First-principles data

CsMgAs [P4/nmm] | optB86b-vdW | D_calc: 4.25 g/cm³ | formation energy ΔEcp relative to the most competing phases: -148 meV per atom
Lu2PbS4 [Fd-3m] | r2SCAN+rVV10 | D_calc: 6.11 g/cm³ | formation energy ΔEcp relative to the most competing phases: 73 meV per atom | E_coh: 5.30 eV atom⁻¹ [lab value: Lu2PbS4 (phase not stated): density = 6.964 g/cm³ (orthorhombic, X-ray density)]
ZnCa3O4 [P63mc] | r²SCAN | D_calc: 3.83 g/cm³ | formation energy ΔEcp relative to the most competing phases: 74 meV per atom | E_coh: 5.13 eV atom⁻¹
InMg2AsTe2 [Cmc21] | r2SCAN+rVV10 | D_calc: 4.33 g/cm³ | formation energy ΔEcp relative to the most competing phases: 51 meV per atom | E_coh: 3.15 eV atom⁻¹
AlZn2Cu3 [P-3m1] | r²SCAN | D_calc: 7.67 g/cm³ | formation energy ΔEcp relative to the most competing phases: 14 meV per atom | E_coh: 3.20 eV atom⁻¹ | density of states at the Fermi level: 0.21 per eV per atom
Hf2Lu6Ca2Te15 [P-1] | r²SCAN | D_calc: 6.75 g/cm³ | formation energy ΔEcp relative to the most competing phases: 55 meV per atom | E_coh: 4.50 eV atom⁻¹
NiW4S8 [P63mc] | r²SCAN | D_calc: 7.74 g/cm³ | formation energy ΔEcp relative to the most competing phases: 56 meV per atom | E_coh: 5.41 eV atom⁻¹
Na3K [P63/mmc] | r²SCAN | D_calc: 0.96 g/cm³ | formation energy ΔEcp relative to the most competing phases: 24 meV per atom | E_coh: 1.00 eV atom⁻¹ | density of states at the Fermi level: 0.53 per eV per atom
AuPdTi6 [F4132] | r²SCAN | D_calc: 7.53 g/cm³ | formation energy ΔEcp relative to the most competing phases: -1 meV per atom | E_coh: 4.82 eV atom⁻¹ | density of states at the Fermi level: 0.89 per eV per atom
Ta12La2O33 [Cmmm] | r²SCAN | D_calc: 7.54 g/cm³ | E_coh: 7.40 eV atom⁻¹
CaPoO3 [R-3] | r²SCAN | D_calc: 6.40 g/cm³ | formation energy ΔEcp relative to the most competing phases: -12 meV per atom | E_coh: 4.56 eV atom⁻¹
VNiCuO4 [Cmcm] | r2SCAN+U | D_calc: 5.24 g/cm³ | formation energy ΔEcp relative to the most competing phases: 24 meV per atom
Tc2NiO8 [P-3m1] | r2SCAN+U+rVV10 | D_calc: 3.88 g/cm³ | formation energy ΔEcp relative to the most competing phases: -92 meV per atom
AuHf2B3 [P-3m1] | r²SCAN | D_calc: 13.27 g/cm³ | formation energy ΔEcp relative to the most competing phases: 72 meV per atom | E_coh: 6.68 eV atom⁻¹ | density of states at the Fermi level: 0.28 per eV per atom
InBe3BP4 [P-43m] | r²SCAN | D_calc: 3.16 g/cm³ | formation energy ΔEcp relative to the most competing phases: 361 meV per atom | E_coh: 3.74 eV atom⁻¹ | density of states at the Fermi level: 0.20 per eV per atom
Zr2Ag2Al [I4/mmm] | r²SCAN | D_calc: 7.44 g/cm³ | formation energy ΔEcp relative to the most competing phases: 36 meV per atom | E_coh: 4.38 eV atom⁻¹ | density of states at the Fermi level: 0.54 per eV per atom
FeV7B8 [Pmm2] | r²SCAN | D_calc: 5.83 g/cm³ | formation energy ΔEcp relative to the most competing phases: 34 meV per atom | E_coh: 6.24 eV atom⁻¹ | density of states at the Fermi level: 0.30 per eV per atom
NbInBa2O6 [Fm-3m] | r²SCAN | D_calc: 6.70 g/cm³ | formation energy ΔEcp relative to the most competing phases: -61 meV per atom | E_coh: 5.90 eV atom⁻¹
Pt3Y5 [P63/mcm] | r²SCAN | D_calc: 8.94 g/cm³ | formation energy ΔEcp relative to the most competing phases: 41 meV per atom | E_coh: 5.75 eV atom⁻¹ | density of states at the Fermi level: 0.90 per eV per atom
ZnAu2Ir2Ti4 [I4/mmm] | r²SCAN | D_calc: 12.14 g/cm³ | formation energy ΔEcp relative to the most competing phases: 64 meV per atom | E_coh: 5.19 eV atom⁻¹ | density of states at the Fermi level: 0.59 per eV per atom
In4SbP3 [P-43m] | r2SCAN+rVV10 | D_calc: 5.06 g/cm³ | formation energy ΔEcp relative to the most competing phases: 44 meV per atom | E_coh: 3.27 eV atom⁻¹
Pd2RbTe2 [I4/mmm] | r2SCAN+rVV10 | D_calc: 6.94 g/cm³ | formation energy ΔEcp relative to the most competing phases: 98 meV per atom | E_coh: 3.51 eV atom⁻¹ | density of states at the Fermi level: 0.62 per eV per atom
Zr11Sc4GeS30 [C2/m] | r²SCAN | D_calc: 3.44 g/cm³ | formation energy ΔEcp relative to the most competing phases: 53 meV per atom | E_coh: 5.46 eV atom⁻¹
Fe2TeO6 [P321] | r2SCAN+rVV10 | D_calc: 5.82 g/cm³ | E_coh: 4.75 eV atom⁻¹